Computed values

[DFT (PBE)] W3MoSi8 (Cmmm): lowest zone-center optical phonon frequency (negative if imaginary) = 116.7 cm⁻¹
[PET-MAD-S 1.6 (machine-learned potential)] ZnGePAs (R3m): lowest zone-center optical phonon frequency (negative if imaginary) = 73.40 cm⁻¹